Calculated properties

Within PBE-D4, SiO$_2$ with the CAN topology at 360 K and 8 bar (5% Cl$_2$/N$_2$ mixture, pressure swing down to 0.02 bar) is found to have a working capacity of 0.252 mmol/g.